DFT results

## P diffusion along the coincidence interface of Cu(111) with Ta-terminated WC-type TaN(0001), 4:3 heterointerface supercell, azimuthal angle 30°, misfit strain of -0.6% and -0.6% accommodated in TaN
DFT (r2SCAN) results
remark: this method missed its lab check; an idealized interface
P_Cu–V_Cu pair migration barrier along [-101]: 0.80 eV
P_Cu–V_Cu pair migration barrier along [1-21]: 0.80 eV